Computed values

crystal & space group & functional & remark & enthalpy of mixing ΔH_mix from the P4/nbm end members Cu4Ge and Cu4Sn [meV per atom] \\
\hline
ordered Cu4Sn0.5Ge0.5 & P422 & DFT (r2SCAN) & doubtful: the cell and its end members may not have kept one structure & 18.71 \\